First-principles data

Crystal & Space group & Theory & Remark & Energy of mixing from Pb5S2Se3 and Sn5S2Se3 in the Immm structure [meV/atom] \\
\hline
Sn4PbS2Se3 & Imm2 & r²SCAN & doubtful: the cell and its end members may not have kept one structure & -2.591 \\